First-principles data

## fcc Co, (111) slab, 12.0 Å film
PBEsol results
magnetic moment: 1.68 μB/atom

## rubidium niobium oxide RbNbO3 (space group P4mm), Rb_i^× center, 30-atom cell
PBE results
largest shift of a host atom: 1.526 Å

## LiScS2 (space group P3m1), As substituting for S (site 6 of 6), 1 in 18
PBE results
lattice constant a: 4.008 Å
lattice constant c: 19.55 Å
mean distance from the doped site to its 3 nearest neighbours: 2.629 Å
change in volume per atom: -0.030 %

## hafnium vanadium silicide HfVSi4 (space group Amm2), (010) slab, 3.6 Å film
PBE results
mean distance to the nearest neighbour: 2.455 Å
distance between the film's outermost nuclei: 3.259 Å
shortest distance between two atoms: 2.364 Å

## PtPdGeSi (space group Pmn21)
SevenNet-l3i5 (machine-learned potential) results
volume: 16.1 Å³/atom

## AlInN2 (space group P4/mmm), (110) surface, 6.6 Å film
HSE06@PBE results
electron affinity: 3.13 eV

## intermetallic NiCdZnSn (space group P3m1)
PBEsol results
density of states within about 0.2 eV of the Fermi level: 0.517 states/eV per atom
mean Fermi velocity: 7.654 10⁵ m/s
shear modulus (Hill average): 21.43 GPa
Young's modulus (Hill average): 58.89 GPa
elastic constant C11: 103.9 GPa
elastic constant C12: 54.86 GPa

## rock-salt PbTe, (001) slab, 16.1 Å film
HSE06 results
theoretical smallest direct gap: 1.193 eV
expt.: bulk PbTe (rocksalt, Fm-3m): smallest direct gap 0.32 eV (300 K, direct)

## rock-salt RbH (space group Fm-3m), (110) surface, 4.2 Å film
PBEsol results
distance between the film's outermost nuclei: 1.883 Å
shortest distance between two atoms: 2.700 Å

## ZrPtS4 (space group Imma)
PBE results
remark: doubtful
mean electronic relative permittivity: 10.92

## In5Sb4Bi (space group R3m), (11-20) surface, 9.3 Å film
PBEsol results
surface energy: 0.39 J/m2

## hcp Pd (space group P63/mmc)
r2SCAN results
density of states within about 0.2 eV of the Fermi level: 2.158 states/eV per atom
mean Fermi velocity: 2.416 10⁵ m/s

## aluminum vanadium oxide AlVO4 (space group I-4m2), (100) slab, 7.4 Å film
r2SCAN results
electron affinity: 6.82 eV

## fcc Ni, (111) slab, 8.1 Å film
LDA results
density of states within about 0.2 eV of the Fermi level: 1.905 states/eV per atom
spin polarisation near the Fermi level: -81.25 %
largest spin moment on one atom: 0.652 μB

## lanthanum gold antimonide LaAuSb2 (space group P4/nmm), (100) slab, 4.4 Å film
PET-OMat-S (machine-learned potential) results
surface energy: 0.60 J/m2

## indium gallium antimonide InGaSb2 (space group P3m1), (11-20) slab, 8.9 Å film
PBEsol results
mean distance to the nearest neighbour: 2.679 Å
distance between the film's outermost nuclei: 7.532 Å
shortest distance between two atoms: 2.613 Å

## TeS3 (space group Im-3m), I_Te center, 1 in 8
rSCAN results
density of states within about 0.4 eV of the Fermi level: 0.586 states/eV per atom

## Hf4TiS2Se8 (space group P3m1), Ti_Hf^× center (site 1 of 4), 45-atom cell
r2SCAN+D3(BJ) results
remark: doubtful
density of states within about 0.4 eV of the Fermi level: 0.096 states/eV per atom

## wurtzite GaP, (11-20) slab, 9.7 Å film
MACE-MPA-0 (machine-learned potential) results
surface energy: 0.67 J/m2
expt.: GaP (zinc-blende, F-43m): surface energy 1.9 J/m² ((110) face)

## Hf2ZrS2Se4 (space group Cm), nanosheet, 2 layers
rVV10 results
ionization potential: 5.85 eV

## AgSe (space group F-43m), (110) surface, 6.3 Å film
PBE results
density of states within about 0.2 eV of the Fermi level: 1.392 states/eV per atom

## Ge3Si3N8 (space group P-6), Si_Ge^× center, 42-atom cell, from the pure elements
r2SCAN results
remark: doubtful: it includes the strain energy of another functional's geometry
formation energy: -2.57 eV

## magnesium zinc chloride MgZnCl4 (space group P2/m), nanosheet, 2 layers
HSE06@PBE results
electron affinity: 3.00 eV

## HgSO4 (space group Pmn21), nanosheet, 2 layers
HSE06@PBE results
ionization potential: 8.42 eV